First-principles data

formula  symmetry  system  theory  remark  result
free-standing Hf₀.₅Zr₀.₅O₂ slab (parent phase: antipolar orthorhombic Pbca, orientation: (001), cation layers: 8)  -  indices based on a 10.0 × 5.2 × 5.1 Å unit cell, layered Hf/Zr ordering, bare surfaces  one-shot HSE06 on r²SCAN+rVV10 orbitals and geometries  not checked against measurements; the k-mesh can miss a band edge  electron affinity (from the bulk band edge, mean of both faces) 2.30 eV
wurtzite AlN with 16.7% Ca and 16.7% Si on the cation sublattice  -  (0001) film, +1% biaxial strain, one Al₃₂Ca₈Si₈N₄₈ SQS  r²SCAN+rVV10  not checked against measurements  static permittivity perpendicular to c (at fixed strain) 9.38; static permittivity along c (at fixed strain) 10.79
bixbyite Y₂O₃  -  substitutional Sb on the Y site (SbY), charge state -2, at the Y site coordinated by 6 O at 2.25–2.33 Å  DFT-r2SCAN  such values missed their lab check, which had only other elements  initial-state Y 3d binding-energy shift from the perfect crystal (one atom 3.3 Å from the defect's centre) -0.42 eV; initial-state Y 3d binding-energy shift from the perfect crystal (one atom 3.4 Å from the defect's centre, the lower in value of 2 sorts there) -0.61 eV; initial-state Y 3d binding-energy shift from the perfect crystal (one atom 3.4 Å from the defect's centre, the higher in value of 2 sorts there) -0.44 eV; initial-state Y 3d binding-energy shift from the perfect crystal (mean over 2 atoms 3.6 Å from the defect's centre, the lower in value of 2 sorts there) -0.56 eV; initial-state Y 3d binding-energy shift from the perfect crystal (one atom 3.6 Å from the defect's centre, the higher in value of 2 sorts there) -0.52 eV; initial-state Y 3d binding-energy shift from the perfect crystal (one atom 3.7 Å from the defect's centre) -0.79 eV
interstitial O atom in the vicinity of the a-Al₂O₃/a-InGaZn₄O₇ interface  -  7.0 Å into the amorphous InGaZn4O7 from interface 2, bonded to 1 In + 3 Zn at charge +2, bonded to 1 Ga + 2 In + 1 Zn at charge -2  DFT-HSE06  one site in one model; the defect moves or rebonds away from this site; not converged with the cell's size; this method missed its lab check  transition level above valence band of amorphous InGaZn4O7 (0/-2) 1.43 eV; transition level below conduction band of amorphous InGaZn4O7 (0/-2) 1.04 eV; transition level above valence band of amorphous Al2O3 (0/-2) 1.73 eV; transition level below conduction band of amorphous Al2O3 (0/-2) 3.71 eV
wurtzite AlN  -  vacancy–O complex (VN–ON), lowest formation energy configuration for each q  DFT-HSE06  not checked against measurements  transition level above valence band (+1/0) 3.90 eV; pressure coefficient of the transition level's height above the valence band (+1/0) 5 meV/GPa; pressure coefficient of the transition level's depth below the conduction band (+1/0) 38 meV/GPa
amorphous SiO₂ (4.1 F nm⁻²)  -  ligand transfer F* + SiCl2(CH3)2 → Cl* + SiFCl(CH3)2, which hands Cl to a top Si atom (originally bonded to 3 O and 1 F), cell area 1.45 nm²  r²SCAN+rVV10  one patch of a glass that a learned potential made  length of the new Cl-Si bond in the product 2.01 Å
N-doped amorphous In-Ga-O (one N_O, In:Ga = 3:1)  -  O site, originally CN = 3 with r(O–Ga) = 1.93, 1.93 Å and r(O–In) = 2.13 Å  HSE06 (relaxed in HSE06)  a learned potential made the glass; not checked against measurements, and a related check on crystals missed; one site in one model  reaction energy of filling the O vacancy (negative if favourable) (from ½N2, charge 0 when empty and -1 when filled, Fermi level at the conduction band minimum) 0.75 eV; reaction energy of filling the O vacancy (negative if favourable) (from ½N2, charge +2 when empty and -1 when filled, Fermi level at the conduction band minimum) 1.73 eV
gas-phase reaction Ru(thd)2 → Ru(thd) + thd  -  thd: 2,2,6,6-tetramethyl-3,5-heptanedionato  a collision-limit estimate on ωB97M-V//PBE0-D3(BJ)  not checked against measurements; a ground state's spin is unsure  log10 of an upper bound on the high-pressure rate constant in s⁻¹ (200 °C) -27.1; log10 of an upper bound on the high-pressure rate constant in s⁻¹ (300 °C) -18.5; log10 of an upper bound on the high-pressure rate constant in s⁻¹ (400 °C) -12.4
amorphous In-Ga-Zn oxide (In:Ga:Zn = 1:4:1)  -  Ga atom (bonded to 5 O at 1.87 to 2.15 Å), defect-free, quenched sample 1  DFT-r2SCAN  such values missed their lab check; a learned potential made the glass  quadrupole coupling C_Q of ⁷¹Ga 14.7 MHz; field-gradient asymmetry η 0.66
RuAl  Pm3̄m, #221  step running parallel to [011] on Al-terminated (100) terraces, unreconstructed, one layer high, from the vicinal (5 -1 1) surface with terraces 10.5 Å wide, second lowest-energy edge termination in PBEsol at midway chemical potentials, whose least coordinated atom is Al with 4 neighbours, with 1 more Al atom per period than the crystal and its terraces would have, for the Al atom with 4 neighbours within 3.09 Å  DFT-PBEsol  -  outward displacement from the bulk site (normal to the vicinal surface) -0.28 Å; mean change in its bond lengths from the bulk -5.5 %
substitutional Mo at the Ni site 0.7 Å below the Si-terminated NiSi₂(111) surface  -  -  RPBE on rescaled rev-vdW-DF2 geometries  the same calculation in rev-vdW-DF2 missed its lab check on pure metals  substitution energy (Mo taken from solid Mo, Ni returned to ferromagnetic solid Ni) 1.49 eV; segregation energy (from the like site 3.8 Å deep, negative if this site is favored) -0.30 eV
clean ruthenium (0001) surface  -  (ethylcyclopentadienyl)(pyrrolyl)ruthenium adsorbed on a full inhibitor layer of bis(dimethylamino)dimethylsilane (bound by SiMe2(NMe2)2 → SiC6H17N2* + ½ H2; 1.9 per nm²), less one molecule per cell,, supercell area of 1.57 nm²  transition-state theory on optB88-vdW//r²SCAN+rVV10  not checked against measurements; with estimated vibrations  Arrhenius activation energy of molecular desorption (250 °C) 1.60 eV; log10 of the rate constant of molecular desorption in s⁻¹ (150 °C) -1.0; log10 of the rate constant of molecular desorption in s⁻¹ (250 °C) 2.7; log10 of the rate constant of molecular desorption in s⁻¹ (350 °C) 5.1
zircon-type HfSiO₄  -  substitutional Ge on the Hf site (GeHf), charge -1, spin 1/2, about C2v symmetry, nucleus: Si with 4 O at 1.62 to 1.63 Å, 3.5 Å from the atom with the most spin, mean of 2 alike  DFT-HSE06  this charge is never the stable one; the isotropic part lacks core polarization  principal ²⁹Si hyperfine value (smallest in size) -17.9 MHz; principal ²⁹Si hyperfine value (middle in size) -17.9 MHz; principal ²⁹Si hyperfine value (largest in size) -23.8 MHz
amorphous In-Ga-Zn oxide (In:Ga:Zn = 1:1:4)  -  In atom (bonded to 5 O at 2.08 to 2.23 Å), defect-free, quenched sample 1  HSE06 on r²SCAN geometries  such values missed their lab check, which had only other elements; a learned potential made the glass  quadrupole coupling C_Q of ¹¹⁵In 171 MHz
reaction RhCp(CO)2* + O* → Rh(CO)2* + cyclo[CH(O)CHCHCHCH]* on Rh(111) precovered with 10.2 O per nm²  -  A = 1.57 nm²  RPBE//rev-vdW-DF2  the barrier may be far too high, as the path may not begin at the reactant's lowest pose; the layer rearranges into a higher form than its reference, and a lower one may exist; the barrier may be too low, as DFT didn't follow the whole path; only an estimate, as no saddle converged; the clean surface's cell may differ in width; the clean surface's value is doubtful  energy of the transition state less that on the clean surface, both relative to the gas 2.85 eV
a-In–Ga–Zn–O with cation ratio In:Ga:Zn = 2:1:2  -  O atom (bonded to 2 Ga and 1 Zn; 3.11 Å from the defect) at an O vacancy (charge 0; the missing O was bonded to 1 In, 1 Ga and 1 Zn; nearest metals Zn at 1.7 Å, In at 1.8 Å, Ga at 2.4 Å, Zn at 2.9 Å and In at 3.2 Å)  LAK on r²SCAN geometries  such values missed their lab check; a learned potential made the glass  quadrupole coupling C_Q of ¹⁷O -4.69 MHz